crystal, space group, method, remark, formation energy [eV/atom]
sodium indium niobium oxide (Na2InNbO4), I-42m, MACE-MPA-0 (machine-learned potential), doubtful: it relaxed to a cell whose proportions differ from the given one's by over 8%, -2.01